| crystal | system | method | remark | IR band intensity per simulation cell (electric field along the surface normal) [km/mol] |
|---|---|---|---|---|
| α-cristobalite SiO2(101) with 4.9 single silanols per nm² | band of the O-H stretch of weakly hydrogen-bonded OH bonded to Si (the lower in wavenumber of 2 such; one mode per cell) at the reacting site before the step O-H* + SiH3(NiPr2) → O-SiH3* + HNiPr2, 1.6 nm² cell | r2SCAN+rVV10 | not checked against measurements | 18 |